According to transition-state theory on ωB97M-V//r2SCAN+rVV10, tricarbonyl(trimethylenemethane)ruthenium adsorbed on Si(100)-(2×1), with one H on each dimer atom (1.18 nm² cell, gas at 10 Pa) (remark: not checked against measurements) has a log10 of the equilibrium fractional coverage by the intact molecule, ignoring reactions (250 °C) of -9.1.
According to r2SCAN+rVV10, an O atom (bonded to H and C, and to Cu of the surface) of intact adsorbed EtOH on bare Cu(111) (coverage 1.14 per nm²) has a bond length O-H of 0.97 Å, a bond length O-C of 1.45 Å, a bond length O-Cu (to the surface) of 2.15 Å and a height above the adsorbate-free surface's top heavy atom of 2.2 Å.